Computed values

bixbyite In2O3, C-on-O substitution neighboring a Zn-on-In substitution / hybrid DFT (HSE06) / pairing energy (positive = bound) for n-type limit, EF = Ec: 1.92 eV / pairing energy (positive = bound) for neutral defects: 3.72 eV
Au1 Cr1 Te4(001) surface in P2/m, terminated by a half layer of Te, with a half layer of Au, a half layer of Te and Te beneath / r2SCAN+rVV10 / direction-averaged surface stress (tensile positive): 0.3 N/m
Ba0.095Pb0.905TiO3 in P4mm, random alloy / hybrid DFT (HSE06) / calculated band gap in the presence of spin-orbit coupling: 3.11 eV / smallest direct gap among the calculated k-points: 4.09 eV / calculated band gap bowing parameter: 0.90 eV
Mo1 Pt2 Si3(010) surface in Pmc21, Pt-terminated, with Si beneath / DFT (r2SCAN) / surface energy σ: 2.02 J m-2
Ag2 Mg1 S4 Si1 in I-4, Dy-on-Ag substitution, 2c position, (x, y, z) = (0, 0.5, 0.25), growth chemical potentials minimizing the defect's E_form / r2SCAN with HSE06 band edges (remark: further charges may be stable) / E_form (EF at midgap): 2.87 eV
wurtzite GaN, C-on-Ga substitution neighboring a Li-on-Ga substitution / hybrid DFT (HSE06) / E(+1/0) - E_VBM: 0.40 eV / E_CBM - E(+1/0): 2.80 eV / E(0/−1) - E_VBM: 1.38 eV / E_CBM - E(0/−1): 1.81 eV
CsCl-type ScPd(111) surface, Sc-terminated, with Pd beneath and, on the other side, Pd-terminated, with Sc beneath / DFT (r2SCAN) / average surface formation energy: 1.48 J m-2 / average tensile surface stress (τ11 + τ22)/2: 1.6 N/m
Ba3 O7 Sr4 in Immm, vacant Ba site, 4i site at (0, 0, 0.15), under the growth conditions most favorable for the defect / r2SCAN with HSE06 band edges (remark: further charges may be stable) / formation energy (charge 0, Fermi level at VBM): 3.18 eV / formation energy (charge -1, Fermi level at VBM): 3.27 eV / formation energy (charge -2, Fermi level at VBM): 4.14 eV
O4 Pd1 Se1 in C2/c, O self-interstitial / r2SCAN with HSE06 band edges / E(−1/−2) - E_VBM: 3.14 eV / E_CBM - E(−1/−2): 0.17 eV
Bi1 Ga1 O6 Te1 in P312, vacant Te site / r2SCAN with HSE06 band edges / E(−1/−2) - E_VBM: 1.10 eV / E_CBM - E(−1/−2): 2.49 eV / E(−2/−5) - E_VBM: 1.29 eV / E_CBM - E(−2/−5): 2.30 eV / E(−5/−6) - E_VBM: 1.34 eV / E_CBM - E(−5/−6): 2.24 eV
Al5 Co6 Mn1(001) surface in Cmmm, terminated by a half layer of Al, with 3 Co beneath / DFT (r2SCAN) / electron work function: 3.82 eV
double perovskite Sr2NdBiO6(010) surface, O-terminated, with O and SrO beneath / DFT (r2SCAN) / shift of the outer O atoms toward the vacuum, relative to the slab midplane: -0.44 Å
Bi3 Ca5 F1 in I4/mcm, electron self-trapping / r2SCAN+rVV10 (remark: no self-trapped carrier was found) / self-trapping energy: 0.00 eV
K2PdCl4 in P4/mmm, (110) surface, ending in half a plane of K over Cl, from the bulk band edges / hybrid DFT (HSE06) / VBM depth below vacuum: 5.78 eV
F3 La1(10-10) surface in P63/mmc, terminated by a half layer of F, with LaF2 beneath / DFT (r2SCAN) / surface energy σ: 0.62 J m-2
Cs2 Ge1 Se4(11-1) surface in C2/m, Cs-terminated, with Se beneath / r2SCAN+rVV10 / shift of the outer Cs atoms toward the vacuum, relative to the slab midplane: -0.15 Å
baddeleyite (ZrO2), Mg-on-Zr substitution neighboring a Ti-on-Zr substitution / PBE0 (remark: the host may rearrange around Mg_Zr–Ti_Zr(+1); the host may rearrange around Mg_Zr(+1)) / pairing energy (positive = bound) for (Mg_Zr-Ti_Zr)^• formed from Mg_Zr^• + Ti_Zr^×: -0.09 eV
Cd1 Cu2 S2 Se2 Sn1 in Fmm2, In-on-Cd substitution, defect formation energy minimized over growth conditions / r2SCAN with HSE06 band edges / E_form (EF at midgap): 0.09 eV
θ-Al2O3 in C2/m, Ga on Al's site next to N on O's site / hybrid DFT (HSE06) / E(+3/+1) - E_VBM: 0.03 eV / E_CBM - E(+3/+1): 6.54 eV / E(+1/0) - E_VBM: 1.33 eV / E_CBM - E(+1/0): 5.24 eV / E(0/−1) - E_VBM: 2.60 eV / E_CBM - E(0/−1): 3.97 eV
C1 Na1 Np1 O5(110) surface in Pmn21, Na-terminated, with O beneath, from the bulk band edges / DFT (r2SCAN) / VBM depth below vacuum: 5.91 eV
Mg1 Se3 Zn2 in Cc, N-on-Se substitution, Wyck. 4a, frac. coords. 0.37 0.41 0.12 / r2SCAN with HSE06 band edges (remark: further charges may be stable) / E(0/−1) - E_VBM: 0.36 eV / E_CBM - E(0/−1): 2.42 eV
kyawthuite (BiSbO4) in C2/c, Sb on Bi's site, in the growth that favours it most / r2SCAN with HSE06 band edges / E_form (EF at midgap): -0.04 eV
Al2 O5 Sr2 in Ima2 / r2SCAN with HSE06 band edges / n-type Fermi-level limit below the conduction band edge: 0.79 eV
Al3 N1 O3(110) surface in Pnma, terminated by a half layer of Al, with Al2O3N and Al beneath / DFT (r2SCAN) / energy of the lowest unoccupied surface state below the CBM: 0.91 eV / direction-averaged surface stress (tensile positive): 3.7 N/m